Simulation summary

Calculations on Sr<sub>2</sub>AgAl<sub>3</sub>Ge<sub>4</sub> in P-4m2, #115 with r²SCAN yield a reflectance at 450 nm of 54 %, a reflectance at 550 nm of 51 %, a reflectance at 633 nm of 51 % and a reflectance at 650 nm of 51 %.

With r²SCAN, we obtain for Lu<sub>3</sub>CdN in Pm-3m, #221 a reflectance at 450 nm of 48 %, a reflectance at 550 nm of 47 %, a reflectance at 633 nm of 42 % and a reflectance at 650 nm of 42 %.

With r²SCAN, we obtain for Ba<sub>2</sub>Au<sub>7</sub>Ga in P-4m2, #115 a reflectance at 450 nm of 49 %, a reflectance at 550 nm of 58 %, a reflectance at 633 nm of 58 % and a reflectance at 650 nm of 57 %.

With r²SCAN, we obtain for Ra<sub>2</sub>LuIrO<sub>6</sub> in Fm-3m, #225 a reflectance at 450 nm of 19 %, a reflectance at 550 nm of 21 %, a reflectance at 633 nm of 19 % and a reflectance at 650 nm of 19 %.

With r²SCAN, we obtain for YPtGa<sub>4</sub> in Cmcm, #63 a reflectance at 450 nm of 60 %, a reflectance at 550 nm of 62 %, a reflectance at 633 nm of 62 % and a reflectance at 650 nm of 62 %.

Calculations on Ca<sub>3</sub>Pd<sub>2</sub>Pt<sub>7</sub> in R-3m, #166 with r²SCAN yield a reflectance at 450 nm of 57 %, a reflectance at 550 nm of 65 %, a reflectance at 633 nm of 65 % and a reflectance at 650 nm of 65 %.

With r²SCAN, we obtain for Sr<sub>4</sub>Ag<sub>2</sub>Zn in R-3m, #166 a reflectance at 450 nm of 40 %, a reflectance at 550 nm of 53 %, a reflectance at 633 nm of 70 % and a reflectance at 650 nm of 72 %.

Calculations on Zn<sub>2</sub>InAs<sub>2</sub> in P-3m1, #164 with r²SCAN yield a reflectance at 450 nm of 49 %, a reflectance at 550 nm of 49 %, a reflectance at 633 nm of 50 % and a reflectance at 650 nm of 50 %.